[r²SCAN+rVV10] Au2ZnSiTe4 (I-42m): tellurium electric field gradient (Vzz) = 37.0 ×10²¹ V/m², electric field gradient asymmetry η at the tellurium nucleus = 0.29
[r²SCAN+U] WNiDyNaO6 (P2_1): sodium electric field gradient (Vzz) = -0.72 ×10²¹ V/m², electric field gradient asymmetry η at the sodium nucleus = 0.73, magnitude of the Na quadrupole coupling constant = 1.80 MHz, highest Na NQR frequency = 0.978 MHz, nickel electric field gradient (Vzz) = -1.05 ×10²¹ V/m², electric field gradient asymmetry η at the nickel nucleus = 0.62
[r²SCAN] CaZrRh2 (P4/mmm): ρλ along the worst axis = 22.9 ×10⁻¹⁶ Ω m²
[r²SCAN] Hf2RhN2 (I4/mmm): nearest-neighbour Rh–N distance = 2.10 angstrom, nearest-neighbour Hf–N distance = 2.22 angstrom
[r²SCAN+rVV10] AuRbTe (Pmma): energy above the convex hull = 0.0 meV/atom, energy of cohesion = 3.12 eV/atom, ρ = 6.41 g cm⁻³, ΔHf (incl. SOC) = -0.725 eV/atom
[r²SCAN] Fe2V4Zr3 (P-1): elastic constant C24 = 10.3 GPa, elastic constant C25 = -4.9 GPa, elastic constant C26 = -1.9 GPa, elastic constant C34 = -4.7 GPa, elastic constant C35 = 3.2 GPa, elastic constant C36 = 4.9 GPa
[r²SCAN+rVV10] Co2Te3Se (C2/m): net spin moment = 0.00 Bohr magnetons per atom
[r²SCAN] Sr2CoN2 (I4/mmm): mean atomic spin moment of cobalt including its induced spin density = 3 μB
[r²SCAN] Mo2TmRbO8 (C2/c) (remark: 4f levels left out): energy above the convex hull = 0.0 meV/atom, ρ = 6.09 g cm⁻³
[r²SCAN] CrHf5Sb2 (I4/mcm): chromium electric field gradient (Vzz) = -1.10 ×10²¹ V/m², electric field gradient asymmetry η at the chromium nucleus = 0.00, magnitude of the Cr quadrupole coupling constant = 3.98 MHz, highest Cr NQR frequency = 1.99 MHz, antimony electric field gradient (Vzz) = 14.3 ×10²¹ V/m², electric field gradient asymmetry η at the antimony nucleus = 0.79
[r²SCAN] CaLaPt2P2 (P-3m1): calcium electric field gradient (Vzz) = -0.86 ×10²¹ V/m², electric field gradient asymmetry η at the calcium nucleus = 0.00, magnitude of the Ca quadrupole coupling constant = 0.851 MHz, highest Ca NQR frequency = 0.182 MHz, lanthanum electric field gradient (Vzz) = -3.52 ×10²¹ V/m², electric field gradient asymmetry η at the lanthanum nucleus = 0.00
[r²SCAN+rVV10 shifted to the HSE06 gap] Ba2AlPuS5 (Cmc21): calculated onset–gap separation (E_onset − E_gap) = 0.24 eV, E_onset (direct absorption, α = 10/μm) = 3.88 eV, direct absorption coefficient at 589 nm = 0.31 per μm, ideal solar cell efficiency for a 0.5 μm thick absorber with direct absorption only = 17.6 %
[r²SCAN] IrNiNbMg (F-43m): DOS(EF) (with SOC) = 0.10 per eV per atom, cohesive energy with SOC = 5.14 eV/atom
[r²SCAN+rVV10] C11H16N2O2SiW (P-1): cohesive energy with SOC = 4.71 eV/atom
[r²SCAN] Zn4Au5Sc (P4/mmm): real part of the dielectric function at 633 nm = -11, imaginary part of the dielectric function at 633 nm = 12
[r²SCAN] Fe8Hf3Mg (R3m): compression modulus = 133 GPa
[r²SCAN] Pd4Mg4Sr3 (Immm): avg. Bader charge (Sr) = 1.31 e, avg. Bader charge (Mg) = 1.33 e, avg. Bader charge (Pd) = -2.31 e
[r²SCAN+rVV10] C13H10FNO (P2_1): me* along a = 3.1 m_e, electron effective mass along b = 5.6 m_e, electron effective mass perpendicular to the ab plane = 19 m_e
[r²SCAN+rVV10 shifted to the HSE06 gap] C2H8ClNS (P21/c): index of refraction at 37° to the a-axis for a wavelength of 589 nm = 1.65, principal refractive index at 589 nm (axis inclined 50° to c) = 1.69, real part of the refractive index for E ∥ b at 589 nm = 1.72
[HSE06] PuAgCaCl6 (P-31c): calculated band gap Eg = 3.50 eV
[r²SCAN] AgMg2Y2 (I4/mmm): calculated band gap Eg = 0.00 eV
[r²SCAN] CaSrAs2O7 (P-1): Pugh ratio (K/G) = 1.87, longitudinal sound velocity vL = 5.19 km/s, transverse sound velocity = 2.90 km/s, average elastic wave velocity vm = 3.23 km/s, characteristic Debye temperature Θ = 398 K, κ_min = 1.1 W/m-K
[r²SCAN+rVV10] C10H21ClN2O (P2_1): electron occupation of the 2p subshell per carbon atom = 2.9, occupied C 2p band centre relative to the VBM = -5.37 eV, electron occupation of the 1s subshell per hydrogen atom = 0.6, occupied H 1s band centre relative to the VBM = -5.61 eV, electron occupation of the 2p subshell per oxygen atom = 4.7, occupied O 2p band centre relative to the VBM = -3.16 eV
[r²SCAN+rVV10] C11H11N3O2S (P-1): elastic shear modulus = 4.3 GPa, Young's modulus E = 11.5 GPa, ν = 0.35, ρ = 1.54 g cm⁻³, inverse volume compressibility = 11.9 GPa, elastic anisotropy (universal index) = 3.4